{"compound": "AuGa", "space_group": "Pnma, No. 62", "method": "SG4", "remark": "doubtful: it includes the strain energy of another functional's geometry", "enthalpy of formation [eV/atom]": -0.2}
{"compound": "Fe6Co3PtNi2", "space_group": "P4/mmm, No. 123", "method": "PBEsol", "enthalpy of formation [eV/atom]": 0.0}
{"compound": "Pb5S2SeTe2", "space_group": "Imm2, No. 44", "method": "SevenNet-0 (machine-learned potential)", "enthalpy of formation [eV/atom]": -0.5}
{"compound": "Fe4Co2PtNi9", "space_group": "Pmmm, No. 47", "method": "PBEsol", "enthalpy of formation [eV/atom]": -0.1}